First-principles data

compound  symmetry  method  remark  net spin moment [μB/atom]
Cs2MnF5  C2, #5  r2SCAN+U+rVV10  the magnetic order is undecided  0.50
Ti2NiBe3  R-3m, #166  r2SCAN meta-GGA  -  0.34
K2Mo3Se7  P321, #150  r2SCAN meta-GGA  -  0.00
Ag2SrTa2O7  C2/m, #12  r2SCAN meta-GGA  -  0.00